DFT results

crystal	symmetry	system	functional	remark	result
monoclinic hafnia	P2_1/c	Rh at an interstitial site (Rh_i), total magnetic moment 0 μB for q = +3 and 1 μB for q = +2	HSE	a lower electronic state was found; from an extrapolated curve; such barriers missed their lab check, and real ones can be far lower	classical capture barrier from the configuration-coordinate curves (electron capture at charge +3) 0.85 eV
WCl5/SiH3CH3 thermal ALD of WSi2 (WCl5 dosed first) on Si-terminated t-WSi2(112) (t = tetragonal)	-	doses: 10 Pa for 2 s then 100 Pa for 10 s, with 5 s purges	a mean-field microkinetic model on optB88-vdW//rev-vdW-DF2 (worse than guessing on published processes)	this model missed its lab check; some by-products' volatility is assumed; saturation is unsure, as dense layers rebuild the surface; no growth of WSi2; that may be false, as this functional puts deposition too far uphill	net Si growth per cycle (100 °C) 0.00 atoms/nm²; net W growth per cycle (100 °C) 0.00 atoms/nm²; net Si growth per cycle (300 °C) 0.00 atoms/nm²; net W growth per cycle (300 °C) 0.00 atoms/nm²
monoclinic IGZO (InGaZnO4)	P2/m	Zn on the In site (Zn_In), Ga and Zn ordered in rows, charge +1, spin 1, on the In site with 6 O at a mean 2.19 Å, about Cs symmetry, nucleus: Zn with 4 O at 1.95 to 2.06 Å, 2.06 Å from the atom with the most spin, mean of 2 alike	PBEsol on HSE06 geometries	the isotropic part lacks core polarization	isotropic ⁶⁷Zn hyperfine coupling a -8.16 MHz; axial ⁶⁷Zn hyperfine coupling b (A∥ = a + 2b) 2.65 MHz
*CH2C(CH2)CH2O + *O → *CH2C(CH2)CHO + *OH on Ru(0001)	-	-	RPBE//rev-vdW-DF2	not checked against measurements	reaction energy (each species adsorbed separately) 0.23 eV
molybdenum–tin neutral-atom pair in isolation	-	lowest electronic state found, relative to the separated-atom limit	scalar-relativistic Hartree-Fock	not checked against measurements	interaction energy (1.4 Å apart) 53.12 eV; interaction energy (1.5 Å apart) 36.08 eV; interaction energy (1.6 Å apart) 24.43 eV; interaction energy (1.8 Å apart) 11.21 eV; interaction energy (2 Å apart) 5.019 eV; interaction energy (2.2 Å apart) 2.078 eV
gaseous CoCp(vtms)(CO)	-	vtms: vinyltrimethylsilane	PBE0-D3(BJ)	-	dipole moment 1.76 D; HOMO energy -5.85 eV; theoretical HOMO-LUMO gap 5.13 eV; zero-point energy 655.0 kJ/mol; standard entropy at 298 K 548 J/(mol K); harmonic wavenumber of the strongest infrared band 2087 cm-1
unsupported (010) nanosheet comprising 6 cationic layers of m-ZrO2 (P21/c)	-	after adsorption of 1 NH3 per 27 Å² on each of the two surfaces	HSE06 on r²SCAN+rVV10 geometries	this method missed its lab check; sensitive to the arrangement of H; the k-mesh can miss a band edge	ionisation energy (from the bulk band edge, mean of both faces) 7.38 eV
cubic germanium (Ge)	Fd-3m	Fe in an interstitial site at the coherent twin boundary with (111) twin plane, q = 0	r²SCAN (VASP)	-	magnetic moment of Fe (on the lowest site in the fault) 1.96 μB; magnetic moment of Fe (far from the fault) 2.24 μB